* CuZnGaSe₃ (010) [Cm], 5.9 Å thick: DFT-PBEsol ionization energy 5.1 eV
* Hf₂PtSe₄Te₂ [Cm], nanosheet, 1-layer: TASK (remark: doubtful) ionization energy 4.9 eV
* Zr₂NiS₄ (010) [Cm], 3.6 Å thick: SG4 ionization energy 5.2 eV
* Sr₂ZnO₃ (001) [C2/c], 5.9 Å thick: DFT (LDA) ionization energy 4.7 eV
* FeBi₂HfO₆ (010) [P2₁/c], 6.0 Å thick: DFT-r2SCAN ionization energy 4.1 eV
* CsInBr₂ (001) [C2/c], 13.3 Å thick: DFT-PBEsol ionization energy 4.5 eV
* Sn3GeSSe7 [Cm], sheet, 1 layer: r2SCAN+D3(BJ) (remark: doubtful) ionization energy 6.2 eV
* TlCdInBr6 [P312], (11-20) surface, 14.0 Å film: SG4 ionization energy 6.8 eV
* Cd₃HgSeTe₃ (010) [Cm], 9.1 Å thick: DFT-r2SCAN ionization energy 5.6 eV
* potassium cyanamide (100) [C2/m], 8.1 Å thick: r2SCAN+D3(BJ) ionization energy 3.3 eV
* In2Al3P3As2 [Cm], (010) surface, 8.1 Å film: r2SCAN+D3(BJ) ionization energy 5.6 eV
* BaMg2FeH8 [P-3m1], (10-10) surface, 3.9 Å film: DFT (LDA) ionization energy 3.9 eV
* Ga₃AlSeTe₅ (010) [Cm], 4.1 Å thick: r2SCAN+rVV10 ionization energy 5.7 eV
* La₂Zr₂O₅Te₂ (101) [I4/mmm], 12.2 Å thick: r2SCAN+D3(BJ)-ATM ionization energy 3.4 eV
* FrPbCO3F [P-6m2], (11-20) surface, 5.4 Å film: DFT-PBEsol ionization energy 5.3 eV
* Ga₅P₂As₂Sb (100) [C2], 17.9 Å thick: PBEsol+D3(BJ) ionization energy 4.7 eV
* MgHg₄STe₄ (010) [Imm2], 9.1 Å thick: mBEEF ionization energy 5.3 eV
* InGa₄P₄As (112̄0) [R3m], 7.9 Å thick: DFT-r2SCAN ionization energy 5.5 eV
* CoAlCl₆ [C2], nanosheet, thickness of 2 layers: HISS ionization energy 9.1 eV
* In₃NP₂ (110) [Cmc2₁], 11.5 Å thick: HISS ionization energy 5.9 eV
* Al₃As₂Sb (101̄0) [P6₃mc], 7.1 Å thick: DFT-PBEsol ionization energy 4.8 eV
* Zn₂In₂O₅ (112̄0) [R3m], 6.9 Å thick: DFT-PBEsol ionization energy 5.8 eV
* IrAsTe [Pca21], (010) surface, 18.5 Å film: TASK ionization energy 4.9 eV
* GeRhTe3, sheet: DFT-PBEsol ionization energy 4.9 eV